DFT results

Task: estimate the r2SCAN+U result for pyrochlore Hf2Ce2O7.
Answer: opposite-spin valence band edge below the VBM 2.50 eV and spin splitting between the conduction band edges 0.50 eV

Task: estimate the r2SCAN+U result for MoAlCa2O6 (P21/c).
Answer: opposite-spin valence band edge below the VBM 1.71 eV and spin splitting between the conduction band edges 0.58 eV

Task: estimate the r2SCAN+U result for K2Co3(SO4)3(OH)2·2H2O (Cmc21).
Answer: opposite-spin valence band edge below the VBM 0.02 eV and spin splitting between the conduction band edges 0.09 eV

Task: estimate the r2SCAN+U result for Cs2Co(SO4)2·6H2O (P21/c).
Answer: opposite-spin valence band edge below the VBM 0.35 eV and spin splitting between the conduction band edges 1.01 eV

Q: What does r2SCAN+rVV10 give for C12H8Br2N4Ni (Pnnm)?
A: The opposite-spin valence band edge below the VBM is 0.46 eV and the spin splitting between the conduction band edges is 0.02 eV.

Task: estimate the r2SCAN+U result for CrCsF6 (R-3m).
Answer: opposite-spin valence band edge below the VBM 1.36 eV and spin splitting between the conduction band edges 0.87 eV

Task: estimate the r²SCAN result for EuGeP2O8 (C2/m).
Answer: opposite-spin valence band edge below the VBM 4.74 eV and spin splitting between the conduction band edges 0.11 eV

Task: estimate the r2SCAN+U+rVV10 result for RbTl2CrCl6 (P21/c).
Answer: opposite-spin valence band edge below the VBM 0.15 eV and spin splitting between the conduction band edges 1.18 eV

Task: estimate the r²SCAN result for Os2SrF11 (I4/mcm).
Answer: opposite-spin valence band edge below the VBM 1.06 eV and spin splitting between the conduction band edges 1.79 eV

Q: What does r²SCAN give for MgV4S8 (F-43m)?
A: The opposite-spin valence band edge below the VBM is 0.18 eV and the spin splitting between the conduction band edges is 0.08 eV.

Task: estimate the r2SCAN+U result for Sr2Co(PO4)2 (P21/c).
Answer: opposite-spin valence band edge below the VBM 0.02 eV and spin splitting between the conduction band edges 0.01 eV

Q: What does r2SCAN+U give for Fe4OF7 (Cm)?
A: The opposite-spin valence band edge below the VBM is 0.41 eV and the spin splitting between the conduction band edges is 1.80 eV.

Task: estimate the r2SCAN+U+rVV10 result for MnLaTl2Br8 (P-1).
Answer: opposite-spin valence band edge below the VBM 0.03 eV and spin splitting between the conduction band edges 2.77 eV

Q: What does r2SCAN+U+rVV10 give for CoBr2·4H2O (P21/c)?
A: The opposite-spin valence band edge below the VBM is 0.01 eV and the spin splitting between the conduction band edges is 0.99 eV.

Q: What does r2SCAN+U+rVV10 give for NbMnCl6 (C2/c)?
A: The opposite-spin valence band edge below the VBM is 1.32 eV and the spin splitting between the conduction band edges is 0.42 eV.

Task: estimate the r2SCAN+U result for MoBaF7 (P21/c).
Answer: opposite-spin valence band edge below the VBM 0.56 eV and spin splitting between the conduction band edges 0.55 eV